Computed values

| formula | symmetry | system | method | result |
|---|---|---|---|---|
| NiSi2 | #225 | palladium hopping between interstitial positions | r2SCAN | palladium Bader net charge in the minimum-energy state -1.30 e; Pd magnetic moment in the lowest-energy configuration 0 μB; defect-induced volume change upon relaxation, lowest-energy state 15.3 Å3; shortest Pd-Si distance in the lowest-energy state 2.43 Å; shortest Pd-Ni distance in the lowest-energy state 2.73 Å |
| uncovered (111) face of palladium | - | surface Pd atom (bonded to 9 Pd, and to O of the adsorbate; 0.1 Å above the adsorbate-free surface's top heavy atom) beside intact adsorbed acetic acid, adsorbate coverage of 0.95 per nm² | r2SCAN on r2SCAN+rVV10 geometries | Bader effective charge of palladium in the ground state 0.14 e; atoms-in-molecules (AIM) charge on Pd with the core vacancy present and its charge counted 0.28 e |
| NV2 | #162 | Pd(V) | r2SCAN | net Bader charge of palladium -0.41 e; μ(Pd) 0 μB; V_rel 4.0 Å3; d_min(Pd-N) 2.08 Å; d_min(Pd-V) 2.67 Å |